Calculated properties

MoS2, sheet; PBE; calculated lowest direct band-gap energy E_dir 1.674 eV